When TiAuIn in P63/mmc is calculated with r²SCAN, the electrons per atom (filled shells, In 5p) is 2.6 and the band centre from the Fermi level (filled shells, In 5p) is -3.40 eV. We ran r²SCAN on tetragonal Sc3TaIr4 in I4/mmm and found that its states at the Fermi level per eV per atom of its element (Sc 3d) is 0.32, its states at the Fermi level per eV per atom of its element (Ta 5d) is 0.79 and its states at the Fermi level per eV per atom of its element (Ir 5d) is 0.54. When O3-NaCrO2 in R-3m is calculated with r2SCAN+U, the field gradient Vzz (Na) is -1.27 ×10²¹ V/m², the field gradient's asymmetry (Na) is 0.01, the quadrupole coupling size (Na) is 3.19 MHz, the highest NQR line (Na) is 1.59 MHz, the field gradient Vzz (Cr) is 0.80 ×10²¹ V/m² and the field gradient's asymmetry (Cr) is 0.29. When monoclinic P11H3 in Cm is calculated with r2SCAN+rVV10 shifted to the HSE06 gap, the calculated onset above band gap is 0.17 eV, the onset of direct absorption at 10 per μm is 3.16 eV, the direct absorption at 589 nm is 0.078 per μm and the efficiency of an ideal solar cell 0.5 μm thick by direct absorption is 16.0 %. We ran r²SCAN on orthorhombic Na3Pt9B5 in Cmcm and found that its resistivity times mean free path along worst axis is 75.5 ×10⁻¹⁶ Ω m². We ran r2SCAN+SOC on Cs2RbInAs2 in Ibam and found that its r2SCAN gap with the coupling is 0.97 eV. We ran HSE06 on GaBrCl in C2/m and found that its calculated band gap is 3.95 eV. When monoclinic Zr8C3O2 in C2/m is calculated with r²SCAN, the formation energy is -1.36 eV/atom. We ran r2SCAN+rVV10 on rhombohedral Ba2IrGa2 in R-3m and found that its formation energy is -0.46 eV/atom. When Sc3Pt7Si4 in C2/m is calculated with r²SCAN, the absorption of a small sphere in water (400 to 700 nm) is 13 μm²/μm³ and the absorption of a small sphere in water (700 to 1350 nm) is 5.5 μm²/μm³. When Sn2PSe in R-3m is calculated with r²SCAN, the field gradient Vzz (Sn) is 1.71 ×10²¹ V/m², the field gradient's asymmetry (Sn) is 0.00, the field gradient Vzz (P) is -0.16 ×10²¹ V/m², the field gradient's asymmetry (P) is 0.00, the field gradient Vzz (Se) is 4.24 ×10²¹ V/m² and the field gradient's asymmetry (Se) is 0.00. When 119Sn Mössbauer spectroscopy of rhombohedral MgCo2Sn4 in R-3m is calculated with r²SCAN, the mean isomer shift against CaSnO3 or SnO2 is 1.79 mm/s. We ran r²SCAN on tetragonal W2AlSi3 in P4mm and found that its mean Bader charge (W) is -0.50 e, its mean Bader charge (Al) is 1.92 e and its mean Bader charge (Si) is -0.30 e. We ran r²SCAN on BaPd4B in P6/mmm and found that its elastic constant (C11) is 181 GPa, its elastic constant (C12) is 86.2 GPa, its elastic constant (C13) is 75.4 GPa, its elastic constant (C33) is 207 GPa and its elastic constant (C44) is 37.8 GPa. We ran r²SCAN on WMo6 in I4/mmm and found that its mean Bader charge (W) is -0.10 e and its mean Bader charge (Mo) is 0.02 e. We ran r²SCAN on triclinic Ti3O5(SeO3) in P1 and found that its mean electron effective mass is 2.20 m_e. When rhombohedral KPuO2 in R-3m is calculated with HSE06, the calculated band gap is 1.67 eV. We ran r²SCAN on monoclinic Ca4RhN in C2/c and found that its mean Bader charge (Ca) is 1.23 e, its mean Bader charge (Rh) is -2.81 e and its mean Bader charge (N) is -2.10 e. When orthorhombic AlSiAs3 in Pnma is calculated with r2SCAN shifted to the HSE06 gap, the calculated onset above band gap is 1.14 eV, the onset of direct absorption at 10 per μm is 2.40 eV, the direct absorption at 589 nm is 7.1 per μm and the efficiency of an ideal solar cell 0.5 μm thick by direct absorption is 4.5 %. We ran r²SCAN on cubic Zr4C3N in Pm-3m and found that its permittivity at 633 nm (ε1) is 5.0 and its permittivity at 633 nm (ε2) is 9.4. When cubic Rb2CaMgBr6 in Fm-3m is calculated with r2SCAN+rVV10, the mean Bader basin volume (Rb) is 31.2 Å³, the mean Bader basin volume (Ca) is 13.0 Å³, the mean Bader basin volume (Mg) is 5.8 Å³ and the mean Bader basin volume (Br) is 40.5 Å³. We ran r²SCAN on Sr3Mg9Zn2 in Immm and found that its formation energy is -0.04 eV/atom. When trigonal Sc2Ru3Sn in P-3m1 is calculated with r²SCAN, the mean interband ε2 from 800 to 2500 nm is 23. We ran r2SCAN+rVV10 on rhombohedral BaSr2Zn2Ge2 in R-3m and found that its net magnetic moment is 0.04 μB/atom.